Computed values

*CHNH → *CNH + *H over Mo(110) by r2SCAN+rVV10//rev-vdW-DF2 (remark: the same calculation in rev-vdW-DF2 missed its lab check) → activation energy from the adsorbed reactant 1.17 eV
HCN* decomposition to CH* + N* on the Si termination of C49-TiSi₂(021) in the a < c < b cell setting by RPBE//rev-vdW-DF2 → activation energy from the adsorbed reactant 0.72 eV, apparent activation energy relative to the gas-phase reactant -0.40 eV
*CH₂C(O)CHC(CH)O → *CH₂C(O)CHC(C)O + *H over Rh(211) by RPBE//rev-vdW-DF2 → activation energy from the adsorbed reactant 0.57 eV
*CH₃CH(CH₂)OH → *CH₃CH(CH)OH + *H over Co(0001) by rev-vdW-DF2 (remark: this method missed its lab check) → activation energy from the adsorbed reactant 0.42 eV
*Co(CH₂CHCH₂) → *Co + *CH₂CHCH₂ on CoSi(100), Co/Si-terminated by RPBE//rev-vdW-DF2 (remark: DFT didn't follow the whole path) → activation energy from the adsorbed reactant 1.06 eV
*Al(CH₃)F₂ → *Al(CH₃)F + *F over Ru(0001) by r2SCAN+rVV10//rev-vdW-DF2 (remark: the same calculation in rev-vdW-DF2 missed its lab check) → activation energy from the adsorbed reactant 1.01 eV, apparent activation energy relative to the gas-phase reactant -0.82 eV
scission of CH₃CH₂C* into CH₃CHC* and H* on the (011) face of PtSi terminated by Si (axes b < a < c) by RPBE//rev-vdW-DF2 (remark: the surface itself rearranges) → activation energy from the adsorbed reactant 0.86 eV
reaction AlH(hfac)* → Al(hfac)* + H* on Ir(111), hfac: hexafluoroacetylacetonate by r2SCAN+rVV10//rev-vdW-DF2 (remark: the same calculation in rev-vdW-DF2 missed its lab check; a bond is so stretched that an adsorbate may be little more than its pieces; the barrier may be far too high, as the path may not begin at the reactant's lowest pose) → activation energy from the adsorbed reactant 0.37 eV
reaction chain-C6* → 2 CCC* on Ni/Si-terminated NiSi(111), chain-C6: a chain of bare carbon atoms by RPBE//rev-vdW-DF2 (remark: the surface itself rearranges; the barrier may be too low, as DFT didn't follow the whole path) → activation energy from the adsorbed reactant 1.53 eV
MoCl₅* → MoCl₄* + Cl* on the Si-terminated (101̄1) surface of hexagonal MoSi₂ by RPBE//rev-vdW-DF2 (remark: the surface itself rearranges; it probably has a faster way to split) → activation energy from the adsorbed reactant 0.22 eV, apparent activation energy relative to the gas-phase reactant -0.92 eV
*CH₃CH → *CH₂CH + *H over Cu(111) by r2SCAN+rVV10//rev-vdW-DF2 (remark: the same calculation in rev-vdW-DF2 missed its lab check) → activation energy from the adsorbed reactant 0.74 eV
decomposition of chemisorbed or physisorbed Ti(NH₂)I₄ to surface-bound Ti(NH₂)I₃ and I on N/Ti-terminated TiN(100) by rev-vdW-DF2 (remark: this method missed its lab check) → activation energy from the adsorbed reactant 0.29 eV